First-principles data

At the HSE06 hybrid DFT level, the point defect O_i in 4H-SiC (4H polytype, charge -1, spin 1/2, about Cs symmetry, nucleus: C with 4 Si at 1.88 to 1.90 Å, 3.6 Å from the atom with the most spin) (remark: this charge is never the stable one; probably depends on the cell's size) shows an A_iso(¹³C) of 32.5 MHz, a b(¹³C) (where A∥ = a + 2b) of 0.32 MHz, a local spin population from Voronoi analysis of 0.007 electrons, a s-orbital spin population in the atom's PAW sphere of 0.004 electrons and a spin-up minus spin-down p occupation in the atom's PAW sphere of 0.001 electrons.